- CuInAl₃GaO₈ (R3m), biaxial ε∥ = -0.5%, (0001) plane: PBEsol lowest zone-center optical phonon frequency (negative if imaginary) 83.56 1/cm
- rutile MgF₂ (P4₂/mnm), [001], [110] shear strain component = +4.5%: optB88-vdW strain-induced change in total energy 3.724 meV atom⁻¹, shear stress τ 2.389 GPa
- Ga₂AlBAs₄ (P-42m): PBEsol me* 0.23 mₑ
- Ti₄ZnC₂S (P-6m2): SevenNet-0 (machine-learned potential) shear modulus (VRH average) 67.28 GPa, VRH Young's modulus 171.3 GPa, C11 222.6 GPa, C12 72.73 GPa, C13 85.20 GPa, C33 200.4 GPa
- MgBe₃Se₄ (P-43m): LDA longitudinal sound velocity vl (polycrystalline) 5.445 km/s, isotropic aggregate VS 2.962 km/s, Debye temperature from elastic constants 371.2 K
- TiCuB (Cmcm), -1.5% biaxial strain in the (001) plane: r²SCAN lowest zone-center optical phonon frequency (negative if imaginary) 190.1 1/cm
- Cd₄Co (I4/m), biaxial ε∥ = +2.25%, (001) plane: vdW-DF3-opt2 (remark: doubtful) cell volume per atom 20 Å³ per atom
- NaICl₂ (R-3m): PBEsol lowest zone-center optical phonon frequency (negative if imaginary) -43.01 1/cm, one-third of the trace of the high-frequency dielectric tensor 3.703, static refractive index n(0) averaged over directions 1.924, ne − no 0.605
- ordered Mg₀.₇₅Hg₀.₂₅Te (Pm): PBEsol calculated band gap 1.1 eV
- FeCd₂ (Cmcm): r²SCAN DOS within ~0.2 eV of EF 0.429 states/eV per atom, spin polarisation in the vicinity of the Fermi level -33.06 %, maximum site-projected spin moment 2.974 μ_B
- LaPd₄Al₃ (R-3m): PET-OMat-S (machine-learned potential) (remark: without LO-TO splitting) highest phonon wavenumber at q = 0 (without LO–TO splitting) 314 1/cm
- ordered Mg₀.₅Zn₀.₅In₂O₄ (F-43m), -1.5% strain applied along the [111] axis: PET-OMAD-S (machine-learned potential) cell volume per atom 13 Å³ per atom